Simulation summary

crystal; space group; case; theory; remark; result; experiment
BaCa3Te4; Cmmm; -; MS-PBEl; doubtful; electron band mass 0.40 mₑ; -
Hf3W; Immm; -; TPSS; -; theoretical band gap 0.00 eV; -
RbMgNaTe2; I-4m2; -; DFT (PBEsol); -; electron band mass 0.20 mₑ; -
Co2Ni9As; P4/mmm; (001)-plane biaxial strain: -2.4%, cell clamped out of plane; DFT (PBEsol); -; "avg. NN distance rNN 2.406 Å; minimum first-shell distance around Co 2.406 Å; d_max from Co to its first coordination shell 2.423 Å"; -
Mn5Fe; Cm; -; DFT (PBEsol); -; "density of electronic states g(E) within roughly 0.2 eV on either side of the Fermi level 1.201 states/eV per atom; Hill-averaged shear modulus GH 156.2 GPa; aggregate Young's modulus Y (VRH) 402.0 GPa; Poisson's ratio (Voigt–Reuss–Hill average) 0.287; isotropic aggregate VP 7.643 km s⁻¹; polycrystalline transverse sound velocity 4.177 km s⁻¹"; -
Ag5CuO2Te; P4/mmm; -; WC; -; density of electronic states g(E) within roughly 0.2 eV on either side of the Fermi level 0.147 states/eV per atom; -
TaMoW2Co8; P3m1; -; hybrid DFT (HSE06); doubtful: the average over energy may be far from the value at the Fermi level itself, and can even change the other way; density of electronic states g(E) within roughly 0.4 eV on either side of the Fermi level 0.686 states/eV per atom; -
URuGa; P-62m; -; DFT (PBEsol); -; "density of electronic states g(E) within roughly 0.2 eV on either side of the Fermi level 1.812 states/eV per atom; spin polarisation of the electronic states near the Fermi level 50.90 %; maximum local spin moment 1.282 Bohr magnetons"; -
Al2GaP2As; I4mm; (110) in-plane biaxial strain of +0.5%; GFN1-xTB (tight binding); -; volume per atom 17.6 A^3/atom; -
AsCl3; R-3; P = 1.5 GPa; r²SCAN+D3(BJ); -; volume per atom 25.8 A^3/atom; -
PuCo2; Fd-3m; -; optB86b-vdW; doubtful: the run may have ended in a false, metastable or unconverged electronic or spin state; total magnetic moment per atom 0.00 μ_B/atom; -
La2YScO6; P21/c; (001) in-plane biaxial strain of +1.6%; HSEsol; -; theoretical band gap 5.94 eV; -
CrCdO2; R-3m; -; PET-OMat-S (machine-learned potential); -; "second-order elastic constant C44 13.13 GPa; Poisson's ratio (Voigt–Reuss–Hill average) 0.352"; -
LaZn2GeC; Cmcm; (001)-plane biaxial strain: +1.6%, cell clamped out of plane; MVS; -; density of electronic states g(E) within roughly 0.2 eV on either side of the Fermi level 0.433 states/eV per atom; -
C16H14IN3Te2; P1; -; HSE06+D3(BJ); -; theoretical Eg (direct) 3.031 eV; -
Sc4GeTe3; Cmmm; Cmmm ordering; DFT (PBEsol); -; volume per atom 23.6 A^3/atom; -
Sc2O; P-3m1; -; DFT-LDA; -; "density of electronic states g(E) within roughly 0.2 eV on either side of the Fermi level 0.979 states/eV per atom; mean Fermi velocity ⟨vF⟩ 2.371 10⁵ m/s"; -
Ca2NiPtO6; P-3m1; -; mBEEF; -; ΔHf -1.76 eV per atom; -
Pb5ZnSe6; C2/m; +2% axial strain in the [001] direction; vdW-DF2; -; direction-averaged hole mass mh (harmonic mean) 0.330 mₑ; -
rock-salt ScP; Fm-3m; -; MACE-MPA-0 (machine-learned potential); -; bulk elastic modulus 99 GPa; -
Ag2Li2TiS4; I-42m; -2% uniaxial strain along [001]; hybrid DFT (HSE06); -; volume per atom 21.2 A^3/atom; -
BaIn2; P6/mmm; -; WC; -; volume per atom 32.3 A^3/atom; -
Ta4Pd3Au; Pm; (100) in-plane biaxial strain of +0.5%; DFT (r2SCAN); -; d_max from Au to its first coordination shell 2.807 Å; -
ZnSiP2; Pna21; -1.5% axial strain in the [100] direction; hybrid DFT (HSE06); -; "length of lattice vector a 6.370 Å; b-axis lattice constant 7.634 Å; unit cell dimension c 6.219 Å; density 3.413 g cm⁻³; avg. NN distance rNN 2.265 Å; minimum first-shell distance around Si 2.231 Å"; unstrained ZnSiP2 (I-42d): density 3.35 g/cm³ (298 K, pycnometry)
La2Cu2PbSn; P-6m2; +1.6% biaxial strain in the (0001) plane; DFT (r2SCAN); -; "density of electronic states g(E) within roughly 0.2 eV on either side of the Fermi level 0.214 states/eV per atom; E(ε) − E(0) 5.681 meV/atom; direction-averaged in-plane stress σip (positive for tension) 2.278 GPa"; -
TiNi2Ga; P4/mmm; (001)-plane biaxial strain: +1.6%, cell clamped out of plane; MS1; -; "density of electronic states g(E) within roughly 0.2 eV on either side of the Fermi level 0.732 states/eV per atom; mean Fermi velocity ⟨vF⟩ 2.930 10⁵ m/s; E(ε) − E(0) 6.545 meV/atom; direction-averaged in-plane stress σip (positive for tension) 5.177 GPa"; -
SrLiP; P63/mmc; -; DFT (r2SCAN); -; bulk elastic modulus 48 GPa; -
K2MnBr4; I4/mmm; -; hybrid DFT (HSE06); not the ground state; theoretical band gap 3.66 eV; -
MgHg2Se3; Cc; -; WC; -; volume per atom 28.7 A^3/atom; -
CsYbBr3; Pm-3m; -; DFT (r2SCAN); -; bulk elastic modulus 26 GPa; -
BiVF6; Fm-3m; -; r²SCAN+SOC; -; "maximum local spin moment 1.877 Bohr magnetons; maximum absolute site-resolved orbital moment m_orb 0.172 Bohr magnetons"; -
Ba2PtIrSb2; P-6m2; -; hybrid DFT (HSE06); -; volume per atom 29.4 A^3/atom; -